Calculated properties

GeSiC2 (P-4m2), (100) surface by r2SCAN+rVV10 -> specific surface energy 3.20 J/m2
Sr4Al6WO16 (I-4), (301) surface by r2SCAN (remark: perhaps lowered by a distortion) -> specific surface energy 1.32 J/m2